First-principles data

aqueous-phase scission of the aluminum–nitrogen bond in AlCl₂(H₂O)-NH₂ (a molecular model for AlN) by the OH⁻ ion, 3 additional explicit water molecules, 1 M etchant, hydrolysis
functional: DLPNO-CCSD(T)/CBS//B3LYP-D4 plus ωB97M-V/SMD solvation
remark: this method missed its lab check; the metal has fewer neighbors than in many solids, so may react far more easily than its film; the metal may hold too few waters; ωB97M-V's barriers on metals are below measured ones
Gibbs energy barrier at 25 °C (largest rise from the reactants or any minimum reached first): 27.3 kJ/mol
log10 of the Eyring rate per bond in s⁻¹ (25 °C, 1 mol/L of etchant): 8.0

the aqueous cleavage of the Hf-O bond of Hf(OH)F2-OHf(OH)3 (a cluster model of HfO2) by OH⁻, 3 further explicit waters, etchant at 1 mol/L, hydrolysis
functional: LC-ωPBE-D3(BJ)/SMD//B3LYP-D4
remark: this method missed its lab check; the metal has fewer neighbors than in many solids, so may react far more easily than its film; the metal may hold too few waters; ωB97M-V's barriers on metals are below measured ones; forms with a further bridge, which can be much lower, were left out
Gibbs energy barrier at 25 °C (largest rise from the reactants or any minimum reached first): 66.1 kJ/mol
log10 of the Eyring rate per bond in s⁻¹ (25 °C, 1 mol/L of etchant): 1.2

aqueous oxidation of the Si-P bond of Si(OH)3-PH2 (a cluster model of phosphorus-doped silicon) by H2O2, with 3 extra water molecules treated explicitly, 1 mol L⁻¹ etchant, oxidation via a multistep mechanism
functional: ωB97M-V/SMD//B3LYP-D4
remark: this method missed its lab check; a lower path may exist
Gibbs energy barrier at 25 °C (largest rise from the reactants or any minimum reached first): 113.8 kJ/mol
log10 of the Eyring rate per bond in s⁻¹ (25 °C, 1 mol/L of etchant): -7.1
log10 of the second-order Eyring rate constant per bond in L mol⁻¹ s⁻¹ (25 °C, dilute limit): -7.1

the aqueous cleavage of the Si-Si bond of Si(OH)-Si at a corner of a ten-atom cage cut from silicon and capped with H, as on a (111) face (a cluster model of silicon) by F⁻ with NH4⁺, 3 further explicit waters, etchant at 1 mol/L, its parts already together, associative path
functional: LC-ωPBE-D3(BJ)/SMD//B3LYP-D4
remark: this method missed its lab check
Gibbs energy barrier at 25 °C (largest rise from the reactants or any minimum reached first): 89.1 kJ/mol
log10 of the Eyring rate per bond in s⁻¹ (25 °C, 1 mol/L of preassociated etchant): -2.8